First-principles data

Compound & Method & Remark & Log10 of the forward rate constant in s⁻¹ (200 °C) & Log10 of the forward rate constant in s⁻¹ (300 °C) & Log10 of the forward rate constant in s⁻¹ (400 °C) & Log10 of the backward rate constant in s⁻¹ (300 °C, per site at unit coverages) \\
\hline
fragmentation of surface-bound Al(CH3CH(CH2)CH3)(CH3) into Al(CH3) and CH3CH(CH2)CH3 adsorbates on the aluminum-terminated (110) facet of Al3Ta & harmonic transition-state theory on rev-vdW-DF2 & this method missed its lab check on barriers; no saddle was found on the path & 11.7 & 12.2 & 12.7 & 13.1 \\